Calculated properties

orthorhombic Bi3HfZr12 (Pmmm) by r²SCAN → calculated energy gap including spin-orbit interaction 0.00 eV
tetragonal NiSb4SnZr10 (I422) by r²SCAN → calculated energy gap including spin-orbit interaction 0.00 eV
trigonal Ba3InSn8 (P3m1) by r²SCAN → calculated energy gap including spin-orbit interaction 0.00 eV
monoclinic CLa4STe2 (P2/m) by r2SCAN+rVV10 → calculated energy gap including spin-orbit interaction 0.00 eV
monoclinic SrCmI4 (C2/c) by r2SCAN+rVV10 → calculated energy gap including spin-orbit interaction 0.23 eV
monoclinic Ni5Sn (C2/m) by r²SCAN → calculated energy gap including spin-orbit interaction 0.00 eV
monoclinic Se3Sn (P21/m) by HSE → calculated energy gap including spin-orbit interaction 0.00 eV
Sr4IrGa3 (Pmm2) by r²SCAN → calculated energy gap including spin-orbit interaction 0.00 eV
tetragonal B2Ru5Sc2Ta (P4/mbm) by r²SCAN → calculated energy gap including spin-orbit interaction 0.00 eV
monoclinic As4Ba3Pt2 (C2/m) by HSE → calculated energy gap including spin-orbit interaction 0.00 eV
tetragonal In5LaPt (P4/mmm) by r²SCAN → calculated energy gap including spin-orbit interaction 0.00 eV
orthorhombic AuPt4 (Immm) by r²SCAN → calculated energy gap including spin-orbit interaction 0.00 eV
Nb6WPd (I4/mmm) by r²SCAN → calculated energy gap including spin-orbit interaction 0.00 eV
monoclinic Au6ScY (C2/m) by r²SCAN → calculated energy gap including spin-orbit interaction 0.00 eV
monoclinic Li3S6U2Zr (C2/m) by r²SCAN → calculated energy gap including spin-orbit interaction 0.00 eV
Mg3Zr2Pt2 (R-3m) by r²SCAN → calculated energy gap including spin-orbit interaction 0.00 eV